{"formula": "tetragonal germanium(II) telluride (1 0 0) surface", "sg": "#83", "case": "slab thickness = 11.1 Å", "xc": "PET-MAD-S 1.6 (machine-learned potential)", "surface energy [J/m2]": 0.12}
{"formula": "full-Heusler MgPd2Sb (1 1 0) surface", "case": "slab thickness = 6.8 Å", "xc": "r²SCAN+SOC", "surface energy [J/m2]": 0.82}
{"formula": "orthorhombic Ba2Cu3O5 (0 1 0) surface", "sg": "#71", "case": "slab thickness = 7.9 Å", "xc": "r²SCAN+rVV10", "computed energy band gap [eV]": 0.00}
{"formula": "monoclinic PdNb2S2Se4", "sg": "#12", "xc": "TM", "near-Fermi-level density of states (DOS, window half-width ≈ 0.4 eV) [states/eV per atom]": 0.199}
{"formula": "tetragonal CsBr2F", "sg": "#123", "xc": "PET-MAD-S 1.6 (machine-learned potential)", "average volume per atom [Å³/atom]": 33.6}
{"formula": "monoclinic MgCd3ZnTe5", "sg": "#8", "case": "neutral zinc-on-cadmium antisite (site 1 of 3), supercell size: 30 atoms", "xc": "PBE0@PBE", "computed largest E_g near the Fermi energy [eV]": 2.312, "computed HOMO-LUMO energy gap ΔE_HL [eV]": 2.312}
{"formula": "tetragonal NaLiTe (1 0 0) surface", "sg": "#129", "case": "slab thickness = 13.4 Å", "xc": "HSE06", "electron affinity [eV]": 2.28}
{"formula": "orthorhombic LaIr2Al3", "sg": "#63", "xc": "SOGGA", "near-Fermi-level density of states (DOS, window half-width ≈ 0.4 eV) [states/eV per atom]": 0.473}
{"formula": "triclinic In4GaP2Sb3", "sg": "#1", "case": "aluminum atom occupying an indium lattice site (site 1 of 4), 1-in-16 replacement", "xc": "mBEEF", "remark": "doubtful: it includes the strain energy of another functional's geometry", "substitution energy [eV]": -0.45}
{"formula": "monoclinic Sr2N2Cl", "sg": "#15", "case": "neutral chlorine-on-nitrogen antisite, supercell size: 30 atoms, reference: pure elements", "xc": "HSE06", "remark": "doubtful: it includes the strain energy of another functional's geometry", "formation energy E_f [eV]": 0.39}
{"formula": "rhombohedral LiInPb2O6", "sg": "#146", "case": "neutral indium-on-lead antisite (site 2 of 2), supercell size: 30 atoms", "xc": "r²SCAN", "total magnetization of the cell [μ_B]": 1, "max. atomic spin moment m_s [μ_B]": 0.124}
{"formula": "CuNiZn2Ge", "sg": "P2/m", "xc": "HSEsol", "computed energy band gap [eV]": 0.00}
{"formula": "tetragonal FeCo3Ni12", "sg": "#123", "xc": "PBEsol", "formation energy per atom [eV atom⁻¹]": -0.01}
{"formula": "Hf4Ag3PdCu4", "sg": "I4mm", "xc": "r²SCAN", "polycrystalline P-wave velocity [km s⁻¹]": 4.126, "aggregate shear-wave velocity V_S [km s⁻¹]": 1.880, "Debye characteristic temperature from elastic data [K]": 248.0}
{"formula": "Ca2Pd2Bi", "sg": "P4/mbm", "xc": "r²SCAN+rVV10+SOC", "near-Fermi-level density of states (DOS, window half-width ≈ 0.2 eV) [states/eV per atom]": 0.438}
{"formula": "LaPdSn2", "sg": "Cmcm", "case": "(001) surface, 9.3 Å film", "xc": "r²SCAN", "surface energy [J/m2]": 0.84}